{"compound": "Sc4RhAg3", "space_group": "P4/mmm", "method": "PET-OMAD-S (machine-learned potential)", "remark": "without LO-TO splitting", "highest optical phonon frequency at Γ [cm-1]": 253}
{"compound": "TaNbFe4", "space_group": "P-3m1", "method": "MACE-MPA-0 (machine-learned potential)", "remark": "without LO-TO splitting", "highest optical phonon frequency at Γ [cm-1]": 273}